{"compound": "ThSnI6", "space_group": "P-31c", "system": "for T = 300 K", "method": "r²SCAN+rVV10", "frequency ω at which the normalized cumulative κL of 100 nm grains reaches 50% [cm⁻¹]": 24, "frequency ω at which the normalized cumulative κL of 100 nm grains reaches 90% [cm⁻¹]": 111}
{"compound": "CuPt-type InGaP2", "method": "r²SCAN+SOC", "undoped Seebeck coefficient at 600 K [μV/K]": -502, "undoped Seebeck coefficient at 900 K [μV/K]": -315}